Computed values

Within HSE06 on r²SCAN geometries, an O atom (bonded to 1 In, 2 Ga and 1 Zn; 3.08 Å from the defect) at an O vacancy holding one H (charge +1; as H on metal; the missing O was bonded to 2 Ga and 1 Zn; nearest metals Ga at 1.8 Å, Zn at 1.8 Å, Ga at 2.9 Å, Zn at 3.8 Å and Ga at 3.9 Å) in amorphous-phase InGaZnO4 (remark: such values missed their lab check; a learned potential made the glass) is found to have a nuclear quadrupole coupling constant C_Q of ¹⁷O of 3.54 MHz.